DFT results

LDA predicts that a sheet of VNICl3 [P-1] (2 layers) has an EA of 5.65 eV.

r²SCAN gives the (110) surface of Pt2NiAg [P4/mmm] (5.8 Å film) a total magnetic moment per atom of 0.41 Bohr magnetons per atom.

MS-B86bl predicts that Ta2Mn intermetallic [I4/mmm, #139] has an electronic DOS in a window of about ±0.2 eV centered on the Fermi energy of 0.368 states/eV per atom and an average Fermi velocity of 6.491 10⁵ m/s.

HSE predicts that a sheet of In2Si2TeS5 (remark: doubtful) has an EA of 4.17 eV.

r2SCAN+D3(BJ) predicts that a sheet of In3Ga3S2Te4 [Cm, #8] (3 layers) has a harmonic average of the effective mass of holes over crystal directions of 1.649 m₀.

r2SCAN+D3(BJ) gives the point defect K_Cs in cesium molybdenum fluoride (Cs2MoF6) [P-3m1, #164] (1 in 6) (remark: doubtful: it includes the strain energy of another functional's geometry) a substitutional energy of 0.22 eV.

PET-OMAD-S (machine-learned potential) predicts that TlInCuCl2Br2 [Cmcm, #63] (remark: doubtful: the cell and its end members may not have kept one structure) has a mixing enthalpy with respect to I4/mmm Tl2CuCl2Br2 and I4/mmm In2CuCl2Br2 of -2.006 meV/atom.

LDA gives the point defect Bi_Si in LaCu2GeSi [I4mm, #107] (1 in 5) (remark: doubtful: it includes the strain energy of another functional's geometry) a substitutional energy of 0.83 eV.

r²SCAN predicts that a (0 1 0) slab of Ti3Ru intermetallic [Immm, #71] (13.3 Å film) has a mean NN distance of 2.581 Å, a height difference between the highest and lowest nuclei in the film of 11.27 Å and a min. internuclear distance of 2.515 Å.

r2SCAN+SOC predicts that a (10-10) slab of tantalum chromium aluminum carbide (TaCrAlC) [P6_3mc, #186] (5.1 Å film) (remark: doubtful: the reference from which the result counts may be unsound) has a surface energy σ of 2.33 J m-2.

r²SCAN gives the point defect Va_Ba (q = 0) (14-fold site) in Ba4SrGaAl5 intermetallic [P-6m2, #187] (33-atom cell, from the pure elements) a defect formation enthalpy ΔHf of 1.57 eV.

HSE predicts that Sn2OFBr(1 1 0) surface [Cmme, #67] (5.1 Å film) has a theoretical E_gap of 3.43 eV.

HSE gives the (110) surface of TiVO4 [C2221] (13.8 Å film) a theoretical E_gap of 1.40 eV.

HSE gives a (1 1 0) slab of Ir3Ni intermetallic [Pmmm, #47] (4.4 Å film) a workfunction of 5.40 eV.

PET-MAD-S 1.6 (machine-learned potential) gives AgCu9 intermetallic [C2/m, #12] a bulk modulus K of 128 GPa.

PET-MAD-S 1.6 (machine-learned potential) predicts that TaRh [P2/m] has a V/N of 15.6 A^3/atom.

r²SCAN gives CuGa5 intermetallic [I4/mcm, #140] a unit cell dimension a of 6.308 Å and a c of 10.01 Å.

TASK predicts that MgGa2S2Se2 [P1, #1] has a harmonic average of the effective mass of holes over crystal directions of 0.935 m₀.

SevenNet-0 (machine-learned potential) gives Sr4Mg3 intermetallic [I4/mmm, #139] a bulk modulus K of 15 GPa.

GGA-PBEsol predicts that the point defect Au_Zn (q = 0) in Zr2AuZn intermetallic [P4/mmm, #123] (32-atom cell) has an electronic DOS in a window of about ±0.4 eV centered on the Fermi energy of 0.970 states/eV per atom.

r²SCAN predicts that the (100) surface of BaSr2Zn4 [Immm] (11.0 Å film) has a surface energy σ of 0.60 J m-2.

r²SCAN gives Fe substituting for Au in Ni4AuS8 [F-43m] (1 in 4) an electronic DOS in a window of about ±0.4 eV centered on the Fermi energy of 0.491 states/eV per atom.

r2SCAN+SOC gives a (1 0 1) slab of CaPd2Au4 intermetallic [I4/mmm, #139] (4.2 Å film) (remark: doubtful) an electronic DOS in a window of about ±0.2 eV centered on the Fermi energy of 0.409 states/eV per atom.

PET-MAD-S 1.6 (machine-learned potential) predicts that the point defect Li_Pd (site 3 of 4) in titanium palladium germanide (Ti2Pd9Ge) [P4/mmm, #123] (1 in 36) has a substitutional energy of 0.64 eV.